DFT results

1. cubic YH$_{2}$ (110) deposited on orthorhombic CaTiO$_{3}$ (100): r2SCAN+rVV10 (remark: this method failed a lab check: work of separation) work of separation 1.77 J m⁻²
2. cubic MgSe (100) deposited on cubic GaSb (100): r2SCAN+rVV10 work of separation 0.37 J m⁻², minimum interfacial distance 2.68 angstrom, interfacial dipole shift -0.76 eV
3. cubic Ge (110) on a tetragonal MgSiAs$_{2}$ (110) substrate, coincidence cell 3: r2SCAN+rVV10 with dielectric-dependent hybrid r2SCAN band edges (remark: this method missed its lab check) band offset VBM(Ge) − VBM(MgSiAs$_{2}$) 1.18 eV, band offset CBM(Ge) − CBM(MgSiAs$_{2}$) -0.19 eV
4. monoclinic NbAs$_{2}$ (001) deposited on cubic BaZrO$_{3}$ (110): r2SCAN+rVV10 minimum interfacial distance 2.00 angstrom, interfacial dipole shift 1.09 eV
5. Pm-3m Ba3SnO(110) on P6/mmm TiB2(0001): r2SCAN+rVV10 work of separation 2.08 J m⁻², minimum interfacial distance 2.84 angstrom, work function of Ba$_{3}$SnO minus that of TiB$_{2}$ -4.29 eV
6. body-centered cubic Na (100) deposited on cubic SrPd$_{2}$ (100): r2SCAN+rVV10 work of separation 1.27 J m⁻², minimum interfacial distance 2.76 angstrom, work function of Na minus that of SrPd$_{2}$ -1.20 eV
7. Si-terminated W5Si3-type W$_{5}$Si$_{3}$ (110)/Ru (0001) interface: r2SCAN+rVV10 (remark: this method failed its lab check) work of separation 4.56 J m⁻², work of adhesion (limited to the metal's work of cohesion) 4.56 J m⁻², Young–Dupré contact angle 66 degrees
8. Sc in place of Ni at the interface of NiSi(100) on Si(111), 1.3×10¹⁴ per cm²: HSE (remark: another sort of site lies lower; the contact is strongly strained; an idealized interface; the same calculation in r2SCAN failed its lab check) segregation energy from bulk NiSi -1.28 eV
9. rutile-type IrO$_{2}$ (101) deposited on hexagonal SrAgP (10-12): r2SCAN+rVV10 (remark: this method failed a lab check: work of separation) work of separation 1.93 J m⁻²
10. P63/mmc Tc(10-10) on Pnma GeS(100): r2SCAN+rVV10 (remark: this method failed a lab check: work of separation) work of separation 2.51 J m⁻²
11. junction between Al$_{0.1875}$Ga$_{0.8125}$As$_{0.0625}$P$_{0.9375}$ and Al$_{0.4375}$Ga$_{0.5625}$As$_{0.5}$P$_{0.5}$ on Al$_{0.3125}$Ga$_{0.6875}$P(001): HSE06+SOC band offset CBM(Al$_{0.4375}$Ga$_{0.5625}$As$_{0.5}$P$_{0.5}$) − CBM(Al$_{0.1875}$Ga$_{0.8125}$As$_{0.0625}$P$_{0.9375}$) -0.137 eV, band offset VBM(Al$_{0.1875}$Ga$_{0.8125}$As$_{0.0625}$P$_{0.9375}$) − VBM(Al$_{0.4375}$Ga$_{0.5625}$As$_{0.5}$P$_{0.5}$) -0.189 eV, calculated energy gap of Al$_{0.1875}$Ga$_{0.8125}$As$_{0.0625}$P$_{0.9375}$ 2.189 eV, calculated energy gap of Al$_{0.4375}$Ga$_{0.5625}$As$_{0.5}$P$_{0.5}$ 1.862 eV
12. cubic RbCl (100) deposited on orthorhombic Pb$_{3}$O$_{4}$ (100): r2SCAN+rVV10 work of separation 0.31 J m⁻², minimum interfacial distance 2.97 angstrom, interfacial dipole shift -0.55 eV